First-principles data

PBEsol predicts that Y₂NP in R-3m (uniaxial [1-100] strain of -0.8%) has a volume of 18 Å³ per atom.
PBE gives Y₃NiSi₂ in Pnma a volume of 22 Å³ per atom.